## reaction Ru(EtCp)(dmpd)* → Ru(cyclo[C(CHCH3)CHCHCHCH])(dmpd)* + H* on Ru(0001) precovered with 0.6 dmpd per nm², 1.59 nm² cell, dmpd: 2,4-dimethylpentadienyl
rev-vdW-DF2 results
remark: this method missed its lab check on clean surfaces' barriers; it binds differently on the clean surface
energy of the transition state less that on the clean surface, both relative to the gas: 0.27 eV

## HCOOH* dissociation into HCO* and OH* on Cl-precovered Mo(110) (8.9 Cl/nm²), simulation cell of 1.12 nm² in the surface plane
optB88-vdW//rev-vdW-DF2 results
remark: the same calculation in rev-vdW-DF2 missed its lab check on clean surfaces' barriers; the layer rearranges into a higher form than its reference, and a lower one may exist; it binds differently on the clean surface
energy of the transition state less that on the clean surface, both relative to the gas: 2.21 eV

## reaction Rh(acac)3* → Rh(CH3C(O)CHC(CH2)O)(acac)2* + H* on Rh(111) precovered with 15.9 Si per nm², 1.57 nm² cell, acac: acetylacetonate
rev-vdW-DF2 results
remark: this method missed its lab check on clean surfaces' barriers; it binds differently on the clean surface; the clean surface's cell may differ in width
energy of the transition state less that on the clean surface, both relative to the gas: 3.02 eV